Calculated properties

At the r2SCAN level, an In atom (with a share of the trapped electrons; neighbours O at 2.11, 2.15, 2.17 and 2.18 Å; nearest metal Ga at 3.03 Å; 1.98 Å from the defect) at an O vacancy (charge 0; the missing O was bonded to 2 In and 1 Ga; nearest metals Ga at 1.7 Å, In at 2.0 Å, In at 2.5 Å, Zn at 2.9 Å and In at 3.0 Å) in amorphous phase of InGaZnO4 (270 K/ps quench) (remark: a learned potential made the glass) shows a change in s-orbital occupation in the atomic sphere relative to the same atom in the defect-free structure of 0.07.
At the r2SCAN level, an In atom (with a share of the trapped electrons; neighbours O at 2.23, 2.23, 2.23 and 2.25 Å; nearest metal Zn at 2.68 Å; 2.15 Å from the defect) at an O vacancy holding one H (charge -1; as H on metal; the missing O was bonded to 2 In and 2 Zn; nearest metals Zn at 1.5 Å, In at 2.1 Å, In at 2.2 Å, Zn at 2.4 Å and In at 3.4 Å) in amorphous In-Ga-Zn oxide (In:Ga:Zn = 2:1:1) (remark: a learned potential made the glass; it may ionize in a larger cell; metals trap two of the electrons, and in HSE06 such forms are almost never as stable as charge +1) shows a change in s-orbital occupation in the atomic sphere relative to the same atom in the defect-free structure of 0.20.